[PBEsol] VNbTaHfC4 [R3m]: electronic density of states near the Fermi level (within about 0.4 eV) = 0.370 states/eV per atom
[revPBE] Zr2Ge2PCl [P4mm], Sn replacing Ge, 1 of 8 replaced (remark: doubtful): electronic density of states near the Fermi level (within about 0.4 eV) = 0.245 states/eV per atom
[PBE] NiCo3Si8 [Pm-3m]: electronic density of states near the Fermi level (within about 0.4 eV) = 0.248 states/eV per atom
[PBEsol] V3C2F [P-4m2], Sn substituting for V (4-fold site), 16.7% Sn: electronic density of states near the Fermi level (within about 0.4 eV) = 0.719 states/eV per atom, spin polarization around the Fermi energy = 28.16 %, total spin moment m_s of the cell = 3.232 μ_B, largest single-site spin moment (m_max) = 0.837 μ_B
[PBE] Ga2MnS4, Bi replacing Mn in a sheet, 1 of 4 replaced: electronic density of states near the Fermi level (within about 0.4 eV) = 0.273 states/eV per atom, spin polarization around the Fermi energy = 5.72 %, total spin moment m_s of the cell = 13.63 μ_B, largest single-site spin moment (m_max) = 3.940 μ_B
[PBE] Ni2PdPt3Fe2 [Cmmm], neutral Fe on the Ni site, periodic cell with 32 atoms: electronic density of states near the Fermi level (within about 0.4 eV) = 0.909 states/eV per atom, spin polarization around the Fermi energy = -49.43 %, total spin moment m_s of the cell = 39.95 μ_B, largest single-site spin moment (m_max) = 3.211 μ_B
[PBEsol+U] VN [P63/mmc]: electronic density of states near the Fermi level (within about 0.4 eV) = 0.321 states/eV per atom
[PBE] Al6NbTi [C2/m], neutral missing Al atom (next to 8 Al, 3 Nb and 1 Ti), periodic cell with 24 atoms: electronic density of states near the Fermi level (within about 0.4 eV) = 0.504 states/eV per atom
[r²SCAN+SOC] V2W5N7 [Amm2]: electronic density of states near the Fermi level (within about 0.4 eV) = 0.491 states/eV per atom
[vdW-DF-cx] TiZrHfN3 [C2]: electronic density of states near the Fermi level (within about 0.4 eV) = 0.382 states/eV per atom
[vdW-DF] Mo2SiGe3 [Pmc2_1], neutral missing Si atom, periodic cell with 24 atoms: electronic density of states near the Fermi level (within about 0.4 eV) = 0.409 states/eV per atom
[PBEsol] Cu2Sb-type AlMnGe, Si replacing Ge, 12.5% Si-doped: electronic density of states near the Fermi level (within about 0.4 eV) = 0.568 states/eV per atom, spin polarization around the Fermi energy = -37.89 %, total spin moment m_s of the cell = 14.29 μ_B, largest single-site spin moment (m_max) = 1.816 μ_B
[PBE] NiPtFe2 [P4/mmm], Co replacing Ni, 25% Co-doped: electronic density of states near the Fermi level (within about 0.4 eV) = 0.845 states/eV per atom, spin polarization around the Fermi energy = -30.07 %, total spin moment m_s of the cell = 26.14 μ_B, largest single-site spin moment (m_max) = 2.691 μ_B
[PBE+D3(BJ)] PtSnSSe3 [P3m1], neutral missing S atom, periodic cell with 24 atoms: electronic density of states near the Fermi level (within about 0.4 eV) = 0.205 states/eV per atom
[PBEsol] NbHf2TiSi4 [Pmmm]: electronic density of states near the Fermi level (within about 0.4 eV) = 0.505 states/eV per atom
[PBE+U] Cu [Fm-3m]: electronic density of states near the Fermi level (within about 0.4 eV) = 0.200 states/eV per atom